First-principles data

Within r2SCAN, an O atom (bonded to 1 Ga and 2 Zn at 1.80 to 1.94 Å) in low-density amorphous InGaZnO4 (5.53 g/cm³) (non-defective cell, melt-quench realization 6) (remark: such values missed their lab check; a learned potential made the glass) is found to have a quadrupole coupling C_Q of ¹⁷O of 5.39 MHz and a field-gradient asymmetry η of 0.70.